Calculated properties

Calculations on gaseous As(NEtMe)2(OH) (name: bis(ethylmethylamino)(hydroxy)arsine) with ωB97M-V//ωB97X-D3(BJ) yield a ΔE_relax (cation, neutral geometry → cation geometry) of -0.62 eV.
With HSE06 on r²SCAN+rVV10 geometries, we obtain for N-doped Pca2₁ Hf0.5Zr0.5O2 with N substituting on 3.12% of the anion sublattice and compensating O vacancies on 1.56% of O sites ((111) film at 0% biaxial strain, one quasi-random Hf16Zr16O61N2 cell, lowest unconstrained path found for polarization reversal in 32 formula units) (remark: not checked against measurements) a ferroelectric switching barrier of 44.1 meV per formula unit.
Calculations on a Ga atom (bonded to 4 O at 1.81 to 1.87 Å) (the 3rd highest in coupling of 3 such) in Ga-Zn-O in the amorphous phase (Ga:Zn at. ratio 1:1) (defect-free, quenched sample 8) with r2SCAN (remark: such values missed their lab check; a learned potential made the glass) yield a nuclear quadrupole coupling constant C_Q of ⁷¹Ga of 9.2 MHz and an asymmetry parameter of the nuclear quadrupole interaction of 0.69.
Calculations on the H_i–Ca_Hf complex in monoclinic HfO2 (charge 0, spin 1/2, about C1 symmetry, nucleus: Ca with 1 H at 2.18 Å and 7 O at 2.21 to 2.48 Å, part of the defect, 2.48 Å from the atom with the most spin) with r²SCAN on HSE06 geometries (remark: this charge is never the stable one; the sign means little, as η is near 1) yield a quadrupole coupling constant e²qQ/h of ⁴³Ca of -1.45 MHz.
Calculations on the surface reaction H2(a) → 2 H(a) on iridium (211) precovered with 2.2 hfac per square nanometre (1.82 nm² cell, hfac: hexafluoroacetylacetonate) with optB88-vdW//rev-vdW-DF2 (remark: the same calculation in rev-vdW-DF2 missed its lab check on clean surfaces' barriers; the saddle is mainly another motion than the bond's breaking; the clean surface's value is doubtful; the clean surface's cell may differ in width) yield an ETS(covered) − ETS(clean), both relative to the gas phase of -0.27 eV.
Calculations on P42/nmc tetragonal HfO2 containing 12.5% yttrium and 6.25% tungsten on the metal sites (stress-free, one quasi-random Hf26Y4W2O64 cell) with PBEsol (remark: not checked against measurements; the tetragonal cell is distorted, and is tetragonal only on average) yield a calculated bandgap energy (counting any defect levels) of 3.01 eV.
Calculations on a Si dangling bond (backed by three Si, a centre of the Pb family) with B in place of the Si near the interface of Si4O5N2 layer on Si(001) (0.9 Å into the Si from interface 1) with HSE06 (remark: one site in one model) yield a total spin moment in charge state 0 of 0.00 μB, a minimum bond length at the B atom (B–Si bond), charge state 0 of 2.044 angstrom and a net atomic charge on the B atom from IAO population analysis, charge state 0 of -0.43 e.
Calculations on the reaction Si-O-H* + SiH3(NiPr2) → Si-O-SiH3* + HNiPr2 (next cycle's ligand exchange; following O-H* + SiCl4 → O-SiCl3* + HCl and then O-SiCl3* + H2O → O-SiCl2(OH)* + HCl and then O-SiCl2(OH)* + H2O → O-SiCl(OH)2* + HCl and then O-SiCl(OH)2* + H2O → O-Si(OH)3* + HCl; the grafted Si is bonded to one O of the surface) on α-cristobalite SiO2(101) at a hydroxyl coverage of 4.9 nm⁻² (one OH per silanol Si) (1.63 nm² cell) with HSE06-D3(BJ)//r²SCAN+rVV10 with a ωB97M-V cluster correction (remark: r2SCAN+rVV10 missed its lab check on barriers; a higher saddle may lie on the way; a lower path may exist; the saddle covers only part of the step) yield an activation energy from the adsorbed state of 0.43 eV, a transition state energy ETS referenced to the non-interacting reactants of -0.46 eV and an overall ΔE‡ including the desorption step (greatest rise from any state to any that follows it) of 0.43 eV.
Calculations on the In_2 cluster on the clean wurtzite ZnO(10-10) surface (lowest form found, unreacted with the surface) with r²SCAN+rVV10 (remark: this method missed its lab check) yield an energy released per atom when isolated adatoms aggregate into the cluster (positive if exothermic) of -0.10 eV, a ΔE for detaching one adatom to infinite separation on the surface of -0.19 eV and an average binding energy per atom of the supported cluster, free-atom reference (positive = bound) of 2.25 eV.
Calculations on tetragonal (P42/nmc) Hf0.5Zr0.5O2:Al with Al at a cation-site fraction of 12.5% and compensating V_O at an O-site fraction of 3.12% (clamped to the polar phase's (111) plane at 0% biaxial strain, in its own lowest orientation, one quasi-random Hf14Zr14Al4O62 cell) with r²SCAN+rVV10 (remark: this method missed its lab check; the polar phase is strongly distorted; a more distorted form of the stress-free polar phase is lower; the tetragonal cell is distorted, and is tetragonal only on average) yield an energy relative to the polar orthorhombic Pca2_1 film of -57.1 meV per formula unit.
Calculations on an ordered monolayer of the carboxylic acid C5H10O2 (R-COOH → RCOO* + H*, R = butyl, H* on a surface anion) on bare (0001) surface of α-Al2O3 (3.41 molecules per nm², 2 per cell) with r²SCAN+rVV10 on rev-vdW-DF2 geometries (remark: this kind of calculation missed its lab check; such changes were mostly too negative) yield a WF shift vs. uncoated substrate (flat-band vacuum-level step) of -0.67 eV.
Calculations on the Si_Al–Be_Al complex in wurtzite AlN (charge +1, Cs symmetry, atom: the defect's Si, with 4 N as neighbours) with r2SCAN yield an on-site force constant along the stiffest axis (all other atoms fixed) of 31.3 eV/Å², a middle eigenvalue of the on-site force-constant matrix with all other atoms held fixed of 31.0 eV/Å² and an on-site force constant along the softest direction (all other atoms fixed) of 30.3 eV/Å².
Calculations on polar orthorhombic (Pca21) ZrO2 (clamped to the polar phase's (101) plane at +1% biaxial strain, in its own lowest orientation) with HSE06 on r²SCAN+rVV10 geometries (remark: not checked against measurements) yield an energy relative to the polar orthorhombic Pca2_1 film of -0.6 meV per formula unit.
With ωB97X-D3(BJ), we obtain for the transition state of the gas-phase protolysis TaHCp2Cl2 + HCl → TaCp2Cl3 + H2 (singlet path) a hydrogen–hydrogen separation in the developing bond of 0.86 angstrom and a H-H Mayer bond order (forming bond) of 0.56.
Calculations on an O atom (bonded to 3 In and 1 Zn; 3.85 Å from the defect) at interstitial H (charge -1; as a hydroxyl; nearest metals In at 2.6 Å, In at 2.7 Å, In at 2.7 Å, In at 3.0 Å and In at 3.1 Å) in In-Zn-O in the amorphous phase (In:Zn at. ratio 5:1) with HSE06 on r²SCAN geometries (remark: such values missed their lab check; a learned potential made the glass; it may ionize in a larger cell; metals trap two of the electrons, and in HSE06 such forms are almost never as stable as charge +1; includes a lasting rearrangement of the glass) yield a ¹⁷O quadrupole coupling C_Q (eQV_zz/h) of -3.32 MHz.
With HSE06, we obtain for the Ti_Hf–F_O complex in hafnon (HfSiO4) (charge -1, spin 1, about Cs symmetry, nucleus: Ti with 7 O at 2.11 to 2.36 Å, part of the defect and with the most spin) (remark: transition-metal guests' couplings missed their lab check; much of the isotropic part may be the PAW potential's error; the orbital term is left out, and may be large) a ⁴⁷Ti principal hyperfine coupling constant (smallest in magnitude) of 33.2 MHz, a principal value of A(⁴⁷Ti) with the second-largest magnitude of 47.0 MHz, a principal titanium-47 hyperfine parameter of greatest magnitude of 49.3 MHz and a core contribution to A_iso(⁴⁷Ti) of 54.6 MHz.